First-principles data

Si, Au$_\text{Si}$-Te$_\text{Si}$ pair, charge 0, spin 1/2, about Cs symmetry, nucleus: Si with 3 Si at 2.32 to 2.36 Å and 1 Au at 2.37 Å, 2.37 Å from the atom with the most spin, mean of 2 alike | PBEsol on HSE06 geometries (remark: the isotropic part lacks core polarization) | isotropic ²⁹Si hyperfine coupling a: -67.3 MHz | axial ²⁹Si hyperfine coupling b (A∥ = a + 2b): -17.4 MHz